First-principles data

Q: What does r2SCAN+rVV10 give for CaBa3Te4 (#65)?
A: The formation energy is -2.03 eV per atom.

Q: What does r²SCAN give for In2Sr8P (#12)?
A: The bulk modulus is 17 GPa.